Formula & System & Theory & Remark & Result \\
\hline
gaseous BEt2Cl & name: chlorodiethylborane & binary-encounter-Bethe (BEB) theory on G0W0 levels//ωB97X-D3(BJ) & this method missed its lab check & peak total electron-impact ionization cross section 17.5 Å² \\
gaseous SiF3O & name: trifluorosiloxy radical & binary-encounter-Bethe (BEB) theory on G0W0 levels//ωB97X-D3(BJ) & this method missed its lab check & peak total electron-impact ionization cross section 6.80 Å² \\
gaseous AlHF2 & name: difluorohydridoaluminium & binary-encounter-Bethe (BEB) theory on G0W0 levels//ωB97X-D3(BJ) & this method missed its lab check & peak total electron-impact ionization cross section 5.06 Å² \\
gaseous InF2I & name: difluoroiodoindium & binary-encounter-Bethe (BEB) theory on G0W0 levels//ωB97X-D3(BJ) & this method missed its lab check & peak total electron-impact ionization cross section 10.8 Å² \\
gaseous In(PH3) & name: (phosphine)indium & binary-encounter-Bethe (BEB) theory on G0W0 levels//ωB97X-D3(BJ) & this method missed its lab check & peak total electron-impact ionization cross section 11.1 Å² \\
gaseous LaH & name: lanthanum monohydride & binary-encounter-Bethe (BEB) theory on G0W0 levels//ωB97X-D3(BJ) & not checked against measurements; spin-contaminated & peak total electron-impact ionization cross section 9.71 Å²; electron energy at the peak of the ionization cross section 38 eV \\
gaseous S(O)H & name: hydridooxosulfur & binary-encounter-Bethe (BEB) theory on G0W0 levels//ωB97X-D3(BJ) & this method missed its lab check & peak total electron-impact ionization cross section 5.24 Å² \\
gaseous YCp & name: (cyclopentadienyl)yttrium & binary-encounter-Bethe (BEB) theory on G0W0 levels//ωB97X-D3(BJ) & not checked against measurements; a ground state's spin is unsure & peak total electron-impact ionization cross section 18.6 Å²; electron energy at the peak of the ionization cross section 60 eV \\
gaseous HfEtCl3 & name: trichloro(ethyl)hafnium & binary-encounter-Bethe (BEB) theory on G0W0 levels//ωB97X-D3(BJ) & not checked against measurements & peak total electron-impact ionization cross section 20.3 Å²; electron energy at the peak of the ionization cross section 70 eV \\
gaseous InHBr2 & name: dibromohydridoindium & binary-encounter-Bethe (BEB) theory on Hartree-Fock orbitals with an ωB97M-V threshold & this method missed its lab check & peak total electron-impact ionization cross section 12.2 Å² \\
gaseous CHClBrI & name: bromochloroiodomethane & binary-encounter-Bethe (BEB) theory on G0W0 levels//ωB97X-D3(BJ) & this method missed its lab check & peak total electron-impact ionization cross section 15.3 Å² \\
gaseous AlBr & name: aluminium monobromide & binary-encounter-Bethe (BEB) theory on G0W0 levels//ωB97X-D3(BJ) & this method missed its lab check & peak total electron-impact ionization cross section 8.30 Å² \\
gaseous SbEt2 & name: diethylantimony & binary-encounter-Bethe (BEB) theory on G0W0 levels//ωB97X-D3(BJ) & this method missed its lab check & peak total electron-impact ionization cross section 17.7 Å² \\
gaseous RuCl2 & name: ruthenium dichloride & binary-encounter-Bethe (BEB) theory on G0W0 levels//ωB97X-D3(BJ) & not checked against measurements & peak total electron-impact ionization cross section 12.4 Å²; electron energy at the peak of the ionization cross section 70 eV \\
gaseous AlH2Me & name: dihydrido(methyl)aluminium & binary-encounter-Bethe (BEB) theory on Hartree-Fock orbitals with an ωB97M-V threshold & this method missed its lab check & peak total electron-impact ionization cross section 7.13 Å² \\
gaseous Zr(SiMe3)(OMe)3 & name: trimethoxo(trimethylsilyl)zirconium & binary-encounter-Bethe (BEB) theory on G0W0 levels//ωB97X-D3(BJ) & not checked against measurements & peak total electron-impact ionization cross section 34.1 Å²; electron energy at the peak of the ionization cross section 72 eV \\
gaseous SiPhF3 & name: trifluoro(phenyl)silane & binary-encounter-Bethe (BEB) theory on G0W0 levels//ωB97X-D3(BJ) & this method missed its lab check & peak total electron-impact ionization cross section 18.5 Å² \\
gaseous B(iPr)3 & name: triisopropylborane & binary-encounter-Bethe (BEB) theory on Hartree-Fock orbitals with an ωB97M-V threshold & this method missed its lab check & peak total electron-impact ionization cross section 26.4 Å² \\
gaseous AlCl3(PH3) & name: trichloro(phosphine)aluminium & binary-encounter-Bethe (BEB) theory on Hartree-Fock orbitals with an ωB97M-V threshold & this method missed its lab check & peak total electron-impact ionization cross section 16.3 Å² \\
gaseous PbCl4 & name: lead tetrachloride & binary-encounter-Bethe (BEB) theory on Hartree-Fock orbitals with an ωB97M-V threshold & this method missed its lab check; too low, as an outer core shell is left out & peak total electron-impact ionization cross section 15.3 Å² \\
gaseous [TaCl5]2 & name: tantalum pentachloride dimer & binary-encounter-Bethe (BEB) theory on G0W0 levels//ωB97X-D3(BJ) & not checked against measurements & peak total electron-impact ionization cross section 42.2 Å²; electron energy at the peak of the ionization cross section 69 eV \\
gaseous Si(OH)4 & name: tetrahydroxysilane & binary-encounter-Bethe (BEB) theory on G0W0 levels//ωB97X-D3(BJ) & this method missed its lab check & peak total electron-impact ionization cross section 10.3 Å² \\
gaseous InOCl & name: chlorooxoindium & binary-encounter-Bethe (BEB) theory on G0W0 levels//ωB97X-D3(BJ) & this method missed its lab check & peak total electron-impact ionization cross section 9.39 Å² \\
gaseous CoFCl(tmeda) & name: chlorofluoro(tetramethylethylenediamine)cobalt & binary-encounter-Bethe (BEB) theory on Hartree-Fock orbitals with an ωB97M-V threshold & not checked against measurements & peak total electron-impact ionization cross section 25.1 Å²; electron energy at the peak of the ionization cross section 87 eV \\